Computed values

r2SCAN+rVV10 run on H adatom on Zn(0001) finished: nearest Zn neighbor distance at the minimum-energy binding site = 1.56 angstrom, adsorption height at the most stable site, measured from the clean surface's topmost atom = 2.43 angstrom, Bader charge at the most stable site = -0.35 e, absolute Hirshfeld spin moment of the adatom at its most stable site = 0.00 Bohr magnetons